Simulation summary

Calculations on strontium orthoborate [R-3c, #167] with r²SCAN yield a conduction-band effective mass of 0.48 mₑ.
Calculations on PbIn2Se4 [Cccm] with r2SCAN+rVV10 yield a conduction-band effective mass of 0.54 mₑ.
With r²SCAN, we obtain for InAlO3 [P63/mmc] a conduction-band effective mass of 0.30 mₑ.
Calculations on thallium magnesium zirconium sulfide (Tl<sub>2</sub>MgZrS<sub>4</sub>) [C2/c, #15] with r²SCAN yield a conduction-band effective mass of 0.91 mₑ.
With r2SCAN+U+rVV10, we obtain for Rb2MnBr4 [I4/mmm] a conduction-band effective mass of 0.50 mₑ.
With r2SCAN+rVV10, we obtain for Br<sub>4</sub>CaPbSb<sub>2</sub> [P2<sub>1</sub>/m, #11] a conduction-band effective mass of 0.27 mₑ.
Calculations on mercury aluminum oxide (HgAl<sub>2</sub>O<sub>4</sub>) [Fd-3m, #227] with r2SCAN+rVV10 yield a conduction-band effective mass of 0.27 mₑ.
With r2SCAN+rVV10, we obtain for CsSnI2Cl [Pmc21] a conduction-band effective mass of 0.17 mₑ.
Calculations on Sr2SnSiO6 [Fm-3m] with r²SCAN yield a conduction-band effective mass of 0.30 mₑ.
With r2SCAN+rVV10, we obtain for HInSSi [P2<sub>1</sub>/m, #11] a conduction-band effective mass of 0.42 mₑ.
Calculations on MgHgO2 [R-3m] with r2SCAN+rVV10 yield a conduction-band effective mass of 0.46 mₑ.
Calculations on BaSSeSr [R3m, #160] with r²SCAN yield a conduction-band effective mass of 0.43 mₑ.